orthorhombic Sm2Se2S in Cmcm by r2SCAN+rVV10 -> D_calc 6.30 g cm⁻³, energy above the lowest-energy combination of other phases 17 meV/atom
orthorhombic Y2ZrN3 in Immm by r2SCAN -> G 147 GPa, modulus of elasticity in tension 354 GPa
tetragonal Sr8Pd23HfO32 in I-4m2, (001) face by r2SCAN -> surface energy γ 1.81 J/m^2
ScMo in P4/nmm by PBEsol -> magnetic moment per atom 0.00 μB per atom
SnIrSe in P21/c, (001) surface by r2SCAN -> vacuum work function 4.81 eV
Bi2Si3O9 in P63/m by HSE06's gap, shifted by Allen-Heine-Cardona theory (r2SCAN) and a learned potential's expansion (of a structure that only it relaxed) -> renormalized bandgap at 300 K with phonons from r²SCAN 4.40 eV
triclinic Pb8Ge7VF48 in P-1 by PBE0 -> atomic volume 16.5 A^3/atom
cubic In2V2O7 in Fd-3m by r2SCAN -> G 60 GPa, modulus of elasticity in tension 165 GPa
hexagonal LuPt2Cu3 in P6/mmm, (11-20) face by r2SCAN+rVV10 -> vacuum work function 4.41 eV
orthorhombic CaMgAl in Imma, (001) face by r2SCAN -> vacuum work function 3.01 eV
orthorhombic W15CoRu48 in Fmm2 by r2SCAN -> D_calc 14.23 g cm⁻³, energy above the lowest-energy combination of other phases 9 meV/atom, cohesive energy 6.70 eV atom⁻¹, DOS at EF 0.93 per eV per atom
monoclinic GeNbTe6 in Pm by r2SCAN+rVV10 -> D_calc 6.77 g cm⁻³, energy above the lowest-energy combination of other phases 119 meV/atom, cohesive energy 3.37 eV atom⁻¹, DOS at EF 0.33 per eV per atom